| Crystal | Symmetry | Case | Method | Remark | Energy relative to the P4/mmm order with 33% unlike pairs [meV/atom] |
|---|---|---|---|---|---|
| FeCoAl2 | P4/mmm | P4/mmm-ordered, unlike-pair fraction 67% | BEEF-vdW | doubtful: it includes the strain energy of another functional's geometry | -4.861 |